DFT results

| crystal | space group | functional | atomic volume [Å3/atom] |
|---|---|---|---|
| ScMnRhSi$_2$ | I$\bar{4}$m2, #119 | r²SCAN | 15.4 |
| FePuF$_6$ | P$\bar{1}$, #2 | r²SCAN+U | 13.9 |
| Sc6Se5 | C2/m | r²SCAN | 21.3 |
| La$_3$YS$_6$ | R$\bar{3}$, #148 | r²SCAN+rVV10 | 28.8 |